Compound, System, Theory, Remark, Result
"SiO₂ (amorphous, dried, strained exposed Si, 1.4 free OH/nm²)", "reaction O-H* + PCl3 → O-PCl2* + HCl, 1.45 nm² cell, gas at 10 Pa", transition-state theory on r²SCAN+rVV10, this method missed its lab check on sticking probabilities; one patch of a glass that a learned potential made; the slab has a lower form; with estimated vibrations, "lg(r_net / s⁻¹) per site, competing pathways excluded, T = 150 °C -10.8; lg(r_net / s⁻¹) per site, competing pathways excluded, T = 250 °C -8.9; lg(r_net / s⁻¹) per site, competing pathways excluded, T = 350 °C -7.5; lg(r_net / s⁻¹) per site, competing pathways excluded, T = 450 °C -6.5"
a-Al₂O₃ slab with 7.2 surface OH per nm², "reaction C2H3O2* + H* → AcOH at a full inhibitor layer of acetic acid (bound by AcOH + OH* → C2H3O2* + H2O; 5.4 per nm²), 1.11 nm² cell", transition-state theory on r²SCAN+rVV10, this method missed its lab check on layers' densities and losses; an unconfirmed saddle; one patch of a glass that a learned potential made; other bonds change too; the loss may only thin the layer; the slab has a lower form; with estimated vibrations, "lg(r_net / s⁻¹) per site, competing pathways excluded, T = 150 °C -8.0; lg(r_net / s⁻¹) per site, competing pathways excluded, T = 250 °C -3.9; lg(r_net / s⁻¹) per site, competing pathways excluded, T = 350 °C -1.1; lg(r_net / s⁻¹) per site, competing pathways excluded, T = 450 °C 0.9"
clean (0001) surface of ruthenium, "reaction RuCp2 → C10H9Ru* + H* (by C-H scission; RuCp2 = bis(cyclopentadienyl)ruthenium) at a full inhibitor layer of ethanol (bound by EtOH → C2H5O* + ½ H2; 5.7 per nm²), less one molecule per cell,, 1.57 nm² cell, gas at 10 Pa", transition-state theory on rev-vdW-DF2//r²SCAN+rVV10, "not checked against measurements; assumes that the H is carried off; from a constrained structure, not a true saddle; the inhibitors move aside, over an unknown barrier; the top may be a constrained point on the way into the layer; with estimated vibrations", "lg(r_net / s⁻¹) per site, competing pathways excluded, T = 150 °C 0.2; lg(r_net / s⁻¹) per site, competing pathways excluded, T = 250 °C 0.0; lg(r_net / s⁻¹) per site, competing pathways excluded, T = 350 °C 0.0"
amorphous Si₃N₄ with surface densities of 4.3 NH₂ and 4.3 NH per nm², "reaction N-H* + MoCl5 → N-MoCl4* + HCl at a full inhibitor layer of octylphosphonic acid (bound by OctPO3H2 + NH2* → PC8H18O3* + NH3; 4.3 per nm²), 1.16 nm² cell, gas at 10 Pa", transition-state theory on r²SCAN+rVV10, "not checked against measurements; from a constrained structure, not a true saddle; its edge-sharing tetrahedra may be unusually reactive; one patch of a glass that a learned potential made; other bonds change too; the final products' energy is unknown; the slab has a lower form; with estimated vibrations", "lg(r_net / s⁻¹) per site, competing pathways excluded, T = 250 °C -42.1; lg(r_net / s⁻¹) per site, competing pathways excluded, T = 400 °C -33.2; lg(r_net / s⁻¹) per site, competing pathways excluded, T = 550 °C -27.5"
clean (110) surface of tungsten, "reaction Ru(EtCp)2 → Ru(EtCp)* + EtCp* (Ru(EtCp)2 = bis(ethylcyclopentadienyl)ruthenium) at a full inhibitor layer of pyridine (bound by pyridine → C5H4N* + ½ H2; 4.7 per nm²), 1.48 nm² cell, gas at 10 Pa", transition-state theory on rev-vdW-DF2//r²SCAN+rVV10, "not checked against measurements; from a constrained structure, not a true saddle; the final products' energy is unknown; the inhibitors move aside, over an unknown barrier; with estimated vibrations", "lg(r_net / s⁻¹) per site, competing pathways excluded, T = 150 °C -90.1; lg(r_net / s⁻¹) per site, competing pathways excluded, T = 250 °C -73.2; lg(r_net / s⁻¹) per site, competing pathways excluded, T = 350 °C -61.7"